Computed values

crystal, case, method, remark, "infrared intensity (per cell, field normal to the surface) [km/mol]"
α-cristobalite SiO2(101) surface with 4.9 single silanol groups per nm², "band of the Si-O stretch of O bonded to Mo and Si (mixed with the Mo-O stretch of O bonded to Mo and Si; one mode per cell) at the reacting site after the step O-Mo(NMe2)3* → O-MoH(NMe2)2* + MeN=CH2 (earlier: Mo(NMe2)4 binds at O-H and loses NMe2 as HNMe2), 1.6 nm² cell", GGA-PBEsol, not checked against measurements; the product may have lower forms, 370